Computed values

| Crystal | Symmetry | System | Functional | Remark | Result |
|---|---|---|---|---|---|
| Al$_{3}$BP$_{3}$Sb | No. 156 | - | TPSS | - | density of states within about 0.2 eV of the Fermi energy 0.141 states/eV per atom |
| CaMgAu$_{2}$ intermetallic | No. 123 | - | WC | - | density of states within about 0.2 eV of the Fermi energy 0.405 states/eV per atom; mean magnitude of the group velocity on the Fermi surface 8.218 10⁵ m/s |
| Mo2C | P-3m1 | on the lattice of Ta2C | DFT-PBEsol | - | density of states within about 0.2 eV of the Fermi energy 0.603 states/eV per atom; mean magnitude of the group velocity on the Fermi surface 5.354 10⁵ m/s; intraband plasma frequency ω$_{p}$ (isotropic average) 6.010 eV; in-plane Drude plasma frequency 5.655 eV; Drude ħω_p (c-axis component) 6.663 eV; orientation-averaged ρλ product 7.980 10⁻¹⁶ Ω m² |
| BaIr$_{2}$Pd intermetallic | No. 160 | - | MVS | - | density of states within about 0.2 eV of the Fermi energy 0.828 states/eV per atom; mean magnitude of the group velocity on the Fermi surface 2.692 10⁵ m/s |
| LaCuZn$_{2}$ intermetallic | No. 160 | on the lattice of LaPtZn2 | rMS-RPBEl | - | density of states within about 0.2 eV of the Fermi energy 0.760 states/eV per atom; mean magnitude of the group velocity on the Fermi surface 3.621 10⁵ m/s |
| CaRu$_{2}$GeAs | No. 107 | +1% biaxial strain in the (100) plane | r2SCAN+SOC | - | density of states within about 0.2 eV of the Fermi energy 0.518 states/eV per atom; energy difference ΔE with respect to the unstrained lattice 2.183 meV per atom; average in-plane stress (tensile positive) 1.896 GPa |
| TiRhCu | C2/c | - | DFT (LDA) | - | density of states within about 0.2 eV of the Fermi energy 0.504 states/eV per atom |
| TaNbMoRh intermetallic | No. 99 | - | vdW-DF3-opt2 | - | density of states within about 0.2 eV of the Fermi energy 0.750 states/eV per atom; mean magnitude of the group velocity on the Fermi surface 3.962 10⁵ m/s |
| yttrium cobalt silicide YCoSi | No. 129 | - | DFT-HSE06 | doubtful: it relaxed to a cell whose proportions differ from the given one's by over 8% | density of states within about 0.2 eV of the Fermi energy 0.287 states/eV per atom; spin polarization near E$_{F}$ 0.87 %; largest atomic spin magnetic moment 1.793 μ_B |
| BaPdRhGe2 | I-4m2 | - | DFT-PBEsol | - | density of states within about 0.2 eV of the Fermi energy 0.654 states/eV per atom; arithmetic mean of the Voigt and Reuss shear moduli 22.90 GPa; E$_{VRH}$ 61.00 GPa; second-order elastic constant C$_{11}$ 111.1 GPa; second-order elastic constant C$_{12}$ 44.55 GPa; second-order elastic constant C$_{13}$ 58.85 GPa |
| V$_{2}$MoRh intermetallic | No. 225 | - | PBEsol+SOC | - | density of states within about 0.2 eV of the Fermi energy 1.311 states/eV per atom |
| Nb$_{8}$Al intermetallic | No. 69 | - | r2SCAN+D3(BJ) | - | density of states within about 0.2 eV of the Fermi energy 0.923 states/eV per atom |